Simulation summary

AuSiAs (space group R3m, #160) by PET-OMAD-S (machine-learned potential) → arithmetic mean of the Voigt and Reuss shear moduli 34.62 GPa, Young's modulus (Voigt–Reuss–Hill average) 88.89 GPa, elastic stiffness coefficient c11 94.12 GPa, elastic stiffness coefficient c12 22.02 GPa, elastic stiffness coefficient c13 44.81 GPa, elastic stiffness coefficient c33 305.1 GPa
AuNCO (space group R-3, #148), at 4 GPa by DFT-r2SCAN → static ε_r 7.0
Lu2PbI2 (space group R-3m, #166), -2.25% biaxial strain in the (0001) plane, other dimensions held by r²SCAN+D3(BJ) → lowest optical-branch frequency at the BZ center (negative for an imaginary mode) 58.32 cm⁻¹
MgZn4SeTe4 (space group R3m, #160), at 1 GPa by DFT-r2SCAN → lowest optical-branch frequency at the BZ center (negative for an imaginary mode) 27.24 cm⁻¹, orientationally averaged electronic relative permittivity ε_r,∞ 6.986, mean long-wavelength refractive index 2.643
Ta2W3IrAl2 (space group P4mm) by MACE-MPA-0 (machine-learned potential) → volume per atom 15.8 Å³ per atom
Hg4BiSb7 (space group P3m1) by MACE-MPA-0 (machine-learned potential) → formation energy 0.04 eV atom⁻¹
ZnInGaS3Te (space group P1, #1) by DFT-PBEsol → volume per atom 24.5 Å³ per atom
Ta3Nb2Bi (space group Cmmm, #65) by DFT-HSE06 → calculated energy band gap 0.00 eV
Rh3Ni (space group P-6m2, #187) by DFT-PBEsol (remark: not the ground state; doubtful) → ρ(300 K) 11.7 micro-ohm cm
Hg4CdSe2Te3 (space group Imm2, #44), +1% biaxial strain in the (010) plane, other dimensions held by DFT-r2SCAN → mean distance to the closest neighbouring atom 2.781 angstrom, minimum first-shell coordination distance d_min of Hg 2.717 angstrom, distance from Hg to its farthest first-shell neighbor 2.853 angstrom
TiAl3-type Pd3In by optB88-vdW → volume per atom 16.6 Å³ per atom
BaSrBi2S5 (space group Cm, #8) by r²SCAN+D3(BJ)-ATM → average electron effective mass 0.41 m₀